DFT results

triclinic C10H9ClN4S (P-1, triclinic) was studied in r2SCAN+rVV10, where its V/N equals 10.9 A^3/atom. tetragonal Cs3CuBr5 (I422, tetragonal) was studied in r2SCAN+U+rVV10, where its V/N equals 37.8 A^3/atom.